{"formula": "(010)-oriented TiNbAl6 surface", "sg": "C2/m", "case": "film 7.6 angstroms in thickness", "xc": "PET-OMat-S (machine-learned potential)", "surface energy σ [J m⁻²]": 1.81}
{"formula": "Ti2GaN MAX phase", "case": "point defect Si_Ga, substituted fraction x = 1/8", "xc": "N12", "density of states within about 0.4 eV of the Fermi energy [states/eV per atom]": 0.453}
{"formula": "(10-11)-oriented Ag4In surface", "sg": "R-3m", "case": "film 10.3 angstroms in thickness", "xc": "HSEsol", "vacuum work function [eV]": 4.05}
{"formula": "(11-20)-oriented PdZnF6 surface", "sg": "R-3", "case": "film 12.5 angstroms in thickness", "xc": "WC", "ionization energy [eV]": 8.34}